zinc metagermanate ilmenite was studied in DFT-PBEsol, where its C44 equals 26.13 GPa, its isotropic Poisson ratio (VRH) equals 0.363, its aggregate compressional wave velocity VP equals 6.467 km s⁻¹, its shear sound speed (polycrystalline) equals 2.995 km s⁻¹ and its Debye characteristic temperature from elastic data equals 467.5 K.
Within DFT-HSE06, Cl substituting for Se in Cu2ZnSnSe4 (I-42m) (1 in 16) (remark: doubtful: it includes the strain energy of another functional's geometry) is found to have a ΔE_sub of 0.50 eV.
Within DFT-PBEsol, the (11-20) surface plane of Sn2Ta (#180) (11.6 Å thick film) is found to have a workfunction of 4.23 eV.
Within TPSS, the (100) surface plane of AsCaMgSbSr (#36) (9.0 Å thick film) is found to have an electron affinity (EA) of 2.85 eV.
Within DFT-r2SCAN, the neutral arsenic vacancy (VAs) (next to 2 Ga and 2 In) in As3Ga3InN (#6) (32-site supercell) is found to have a D(E) averaged from about 0.4 eV below to about 0.4 eV above EF of 0.124 states/eV per atom.
CPb2Sn (#31) was studied in OFR2 (remark: doubtful: it includes the strain energy of another functional's geometry), where its alloy formation enthalpy from the Pmmn parent compounds CPb3 and CSn3 equals 35.71 meV atom⁻¹.
A neutral Hf vacancy (17-fold site) in Hf5Ge3N (P63/mcm) (36-atom cell, from the pure elements) was studied in DFT-HSE06 (remark: doubtful: it includes the strain energy of another functional's geometry), where its defect formation energy equals 3.75 eV.
Co3Mo2Pt4 (#12) was studied in DFT (LDA), where its total magnetic moment per atom equals 0.27 Bohr magnetons per atom.
Within DFT-PBEsol, the (101) surface plane of Ba2BiCu3O6 (#123) (7.3 Å thick film) is found to have a D(E) averaged from about 0.2 eV below to about 0.2 eV above EF of 0.517 states/eV per atom.
Lead incorporated on the magnesium sublattice (PbMg) (6-fold site) in Mg5Sr (#191) (x_Pb = 3.33%) was studied in vdW-DF-C09, where its D(E) averaged from about 0.4 eV below to about 0.4 eV above EF equals 0.539 states/eV per atom.
Within PET-MAD-S 1.6 (machine-learned potential), the (010) surface plane of AlAuS2 (#13) (14.1 Å thick film) is found to have a surface energy γ of 0.28 J/m^2.
The (110) surface plane of Hf2Ru (#123) (6.8 Å thick film) was studied in DFT (LDA), where its workfunction equals 3.98 eV.
Within PET-OMat-S (machine-learned potential), SrInP (P4/nmm) is found to have a C44 of 17.77 GPa, an isotropic Poisson ratio (VRH) of 0.238, an aggregate compressional wave velocity VP of 3.837 km s⁻¹, a shear sound speed (polycrystalline) of 2.250 km s⁻¹ and a Debye characteristic temperature from elastic data of 240.1 K.
Within DFT-r2SCAN, the neutral vacancy (VRh) in fcc rhodium (27-site supercell) is found to have an average outward movement of the atoms coordinating the defect site of -0.033 Å and a maximum host-atom displacement of 0.033 Å.
Within DFT-r2SCAN, a neutral copper antisite on the palladium site (CuPd) in CuLaPdZn (#160) (32-site supercell) is found to have a D(E) averaged from about 0.4 eV below to about 0.4 eV above EF of 0.587 states/eV per atom.
Lu substituting for Sr in SrO2 (Cmcm) (1 in 12) was studied in DFT-r2SCAN, where its c-axis length equals 4.838 Å, its average bond length at the dopant site (8 nearest neighbors) equals 2.352 Å and its change in average atomic volume equals -2.130 %.